crystal & space group & system & experiment & functional & remark & result \\
\hline
ZnHg$_{2}$CdTe$_{3}$S & Cm & - & - & HSE06 hybrid DFT & - & cell volume per atom 31.2 Å3/atom \\
BaPbF6 & R-3m & on the lattice of BaSnF6 & - & r2SCAN meta-GGA & - & frequency of the lowest Γ-point optical mode (negative values denote imaginary frequencies) -83.91 cm⁻¹; mean electronic dielectric constant ε$_{∞}$ 2.558; directionally averaged long-wavelength refractive index 1.599; linear birefringence (e-ray index minus o-ray index) 0.061 \\
Ru$_{2}$CO & R3m & - & - & DFT (PBEsol) & - & formation energy 0.17 eV/atom \\
NiAs-type MgTe & P6$_{3}$/mmc & - & MgTe (β, wurtzite, P63mc): static permittivity 6.1 & AM05 & - & total (electronic + ionic) dielectric constant 19.1 \\
AlY$_{5}$N$_{6}$ & Cmmm & in the unit cell of Sc$_{5}$AlN$_{6}$ & - & PET-OMat-S (machine-learned potential) & without LO-TO splitting & maximum zone-center phonon frequency (no LO-TO splitting) 729 cm⁻¹ \\
RuLaCa$_{2}$O$_{6}$ & P$\bar{1}$ & - & - & r2SCAN meta-GGA & not the ground state & magnetic moment per atom 0.30 Bohr magnetons per atom \\
MgCa$_{3}$O$_{4}$ & Pmmm & - & - & revPBE0 & - & calculated bandgap energy 6.43 eV \\
Al$_{2}$Zn$_{2}$La & P4/mmm & - & - & MACE-MPA-0 (machine-learned potential) & - & polycrystalline shear modulus in the Voigt-Reuss-Hill approximation 44.92 GPa; isotropic Young's modulus in the Voigt–Reuss–Hill (VRH) scheme 109.4 GPa; C$_{11}$ 109.0 GPa; C$_{12}$ 31.78 GPa; C$_{13}$ 45.31 GPa; C$_{33}$ 121.3 GPa \\
TaTiSi$_{4}$ & F222 & - & - & HSE06 hybrid DFT & - & calculated bandgap energy 0.00 eV \\
V$_{3}$TaSi$_{2}$C$_{2}$ & P3m1 & - & - & DFT (PBEsol) & without LO-TO splitting & maximum zone-center phonon frequency (no LO-TO splitting) 682 cm⁻¹ \\
Ge$_{2}$Sn$_{3}$S$_{7}$Se$_{3}$ & P3m1 & - & - & rVV10 & doubtful: the gap is so narrow that the bands may be crossed or inverted & calculated bandgap energy 0.10 eV \\
InK$_{4}$I$_{3}$Br$_{2}$ & C2/m & +3% strain applied along the [010] axis & - & SevenNet-l3i5+D3(BJ) (machine-learned potential) & - & cell volume per atom 40.6 Å3/atom \\
Ca4Au2SbP & P2/m & on the lattice of Ca4Au2AsP & - & r2SCAN meta-GGA & - & calculated bandgap energy 0.00 eV \\
K2LaYTe4 & P2/m & - & - & r2SCAN meta-GGA & - & formation energy -1.72 eV/atom \\
Ga$_{5}$P$_{4}$Sb & Cm & - & - & DFT-LDA & - & cell volume per atom 21.1 Å3/atom \\
Ni$_{4}$Pt$_{4}$Fe & I4/mmm & - & - & DFT (PBEsol) & - & cell length a 7.829 angstrom; c 3.726 angstrom; density 15.58 g/cm3; nearest-neighbor distance averaged over all atoms 2.514 angstrom; mean interatomic distance between platinum and its 12 nearest neighbouring atoms 2.652 angstrom \\
Sn$_{3}$Si & Pmma & - & - & SevenNet-l3i5 (machine-learned potential) & - & frequency of the lowest Γ-point optical mode (negative values denote imaginary frequencies) 30.32 cm⁻¹ \\
BaSbO$_{3}$ & R$\bar{3}$ & under biaxial strain of -0.75% in the (11$\bar{2}$0) plane & - & HSE06 hybrid DFT & - & cell volume per atom 15.0 Å3/atom \\
Y3Fe2Mg & P4/mmm & - & - & DFT (PBEsol) & doubtful & magnetic moment per atom 0.42 Bohr magnetons per atom \\
Ba$_{4}$S$_{3}$O & C2/m & in the unit cell of Ra$_{4}$S$_{3}$O & - & r2SCAN meta-GGA & - & frequency of the lowest Γ-point optical mode (negative values denote imaginary frequencies) -113.8 cm⁻¹; mean electronic dielectric constant ε$_{∞}$ 4.345; directionally averaged long-wavelength refractive index 2.084 \\
Ru$_{3}$V$_{2}$Zr & P4/mmm & - & - & r2SCAN meta-GGA & - & c-axis resistivity scaling figure of merit (ρ$_{0λ}$) 16.53 10⁻¹⁶ Ω m² \\
Ag$_{5}$La & F$\bar{4}$3m & - & - & r2SCAN meta-GGA & - & density 9.170 g/cm3; nearest-neighbor distance averaged over all atoms 2.935 angstrom; cell length a 7.890 angstrom; average nearest-neighbor distance at the 16-coordinate La site 3.309 angstrom \\
PbZr$_{3}$Ba$_{4}$O$_{12}$ & Im$\bar{3}$m & - & - & SevenNet-l3i5 (machine-learned potential) & - & bulk elastic modulus 143 GPa \\
SnSiC & Cm & in the unit cell of GeSiC & - & r2SCAN meta-GGA & - & average DOS within approximately ±0.2 eV of the Fermi level 0.187 states/eV per atom \\
Al$_{2}$CO & P$\bar{4}$m2 & - & - & DFT (PBEsol) & - & orientationally averaged effective hole mass (harmonic average) 0.693 m_e; polycrystalline shear modulus in the Voigt-Reuss-Hill approximation 92.02 GPa; isotropic Young's modulus in the Voigt–Reuss–Hill (VRH) scheme 230.6 GPa; relative energy E$_{rel}$ (reference: R$\bar{3}$m structure) 42.64 meV atom⁻¹; Poisson's ratio (Hill) 0.253 \\
Al$_{3}$In$_{2}$N$_{5}$ & R3m & under 10 GPa & - & r2SCAN meta-GGA & - & frequency of the lowest Γ-point optical mode (negative values denote imaginary frequencies) 59.03 cm⁻¹; mean electronic dielectric constant ε$_{∞}$ 5.238; directionally averaged long-wavelength refractive index 2.289 \\
CuYSSe & Cmm2 & - & - & HSE06 hybrid DFT & - & formation energy -1.50 eV/atom \\
BiK$_{2}$CsF$_{6}$ & R3 & under 3 GPa & - & DFT (PBEsol) & - & total (electronic + ionic) dielectric constant 6.1 \\
WSe$_{3}$ & Pm$\bar{3}$m & under biaxial strain of +2.4% in the (001) plane & - & vdW-DF-cx & - & ⟨σ$_{∥}$⟩ (tension positive) 3.738 GPa \\
AlInN$_{2}$ & R3m & under biaxial strain of +0.8% in the (10$\bar{1}$0) plane & Al0.5In0.5N (alloy, wurtzite, P63mc): optical gap 2.56 eV (film, sputtered on sapphire, degenerate n-type 10^20-10^21 cm-3, Burstein-Moss shifted) & GW (G0W0@HSE06) & - & calculated bandgap energy 2.16 eV \\
HfBa$_{2}$S$_{4}$ & I4/mmm & under biaxial strain of -2.25% in the (001) plane & - & SevenNet-0+D3(BJ) (machine-learned potential) & - & ΔE vs. the undeformed cell 11.45 meV atom⁻¹; ⟨σ$_{∥}$⟩ (tension positive) -3.196 GPa \\
Zr$_{4}$SSe$_{7}$ & P3m1 & - & - & GFN1-xTB (tight binding) & doubtful: it relaxed to a cell whose proportions differ from the given one's by over 8%; without LO-TO splitting & maximum zone-center phonon frequency (no LO-TO splitting) 251 cm⁻¹ \\